{"formula": "Al8Mo3", "sg": "C2/m", "case": "Al vacancy, the 4i Al site whose nearest neighbor is Al at 2.65 Å, cell with β = 101°", "xc": "RPBE + dilute-defect thermodynamics", "remark": "not checked against measurements", "low-T effective defect formation energy, E_f^eff, for the on-stoichiometry crystal [eV]": 1.94}